DFT results

According to r2SCAN+U, tetragonal BaO$_{5}$Sr$_{2}$Ti [P4/ncc, No. 130] has a shear modulus G of 48 GPa and a Young's modulus E of 119 GPa.

At the DFT (PBEsol) level, trigonal As$_{2}$N$_{2}$Zr$_{3}$ [P-3m1, No. 164] shows a shear modulus G of 64 GPa and a Young's modulus E of 169 GPa.

According to r2SCAN+rVV10, triclinic IO$_{7}$SeTl [P-1, No. 2] has a shear modulus G of 13 GPa and a Young's modulus E of 32 GPa.

At the DFT (r2SCAN) level, cubic CrZn$_{12}$ [Im-3, No. 204] (nonmagnetic calculation) shows a shear modulus G of 17.8 GPa and a Young's modulus E of 50.2 GPa.

At the DFT (r2SCAN) level, tetragonal MgPt$_{5}$Zn$_{2}$ [I4/mmm, No. 139] shows a shear modulus G of 69 GPa and a Young's modulus E of 187 GPa.

According to DFT (r2SCAN), orthorhombic Ir$_{3}$KO$_{6}$ [Cmcm, No. 63] has a shear modulus G of 29 GPa and a Young's modulus E of 76 GPa.

At the DFT (r2SCAN) level, orthorhombic B$_{5}$O$_{12}$Sc$_{3}$ [Pmna, No. 53] shows a shear modulus G of 122 GPa and a Young's modulus E of 308 GPa.

According to r2SCAN+rVV10, cubic Ba$_{4}$PtSe$_{3}$ [Pm-3m, No. 221] has a shear modulus G of 23 GPa and a Young's modulus E of 58 GPa.

At the DFT (r2SCAN) level, tetragonal ordered Mg$_{0.25}$Cd$_{0.5}$Zn$_{0.25}$Se [I-4, No. 82] shows a shear modulus G of 19 GPa and a Young's modulus E of 50 GPa.

According to r2SCAN+rVV10, BiRhS [P213] has a shear modulus G of 69 GPa and a Young's modulus E of 175 GPa.

According to DFT (r2SCAN), hexagonal GeLa$_{3}$Li$_{3}$Ni$_{2}$ [P-62m, No. 189] has a shear modulus G of 15 GPa and a Young's modulus E of 42 GPa.

At the DFT (PBEsol) level, trigonal C$_{6}$Ga$_{3}$InSbZr$_{10}$ [P3m1, No. 156] shows a shear modulus G of 87 GPa and a Young's modulus E of 216 GPa.

According to DFT (r2SCAN), orthorhombic ErGa$_{2}$Pd [Cmcm, No. 63] has a shear modulus G of 57 GPa and a Young's modulus E of 145 GPa.

According to r2SCAN+rVV10, hexagonal CuSr$_{2}$Zn [P6$_{3}$/mmc, No. 194] has a shear modulus G of 9 GPa and a Young's modulus E of 25 GPa.

According to DFT (r2SCAN), La4Ni3Ir [P-3m1] has a shear modulus G of 13 GPa and a Young's modulus E of 34 GPa.

At the DFT (r2SCAN) level, rhombohedral InLi$_{8}$O$_{6}$ [R-3, No. 148] shows a shear modulus G of 35 GPa and a Young's modulus E of 92 GPa.